- clean Ru(0001), surface Ru atom (bonded to 9 Ru, and to 2 C of the adsorbate; 0.1 Å above the adsorbate-free surface's top heavy atom; one of 2 alike) beside intact adsorbed ZrCp(NMe2)3, coverage 0.99 per nm²: r2SCAN+rVV10 (remark: partly dissociated, with a bond stretched by over 18%) minimum Ru–Ru bond length 2.61 angstrom, largest bonded Ru–Ru distance 2.77 angstrom, smallest r(Ru–C) to the adsorbed species 2.19 angstrom, maximum Ru–C bond distance to the adsorbate 2.21 angstrom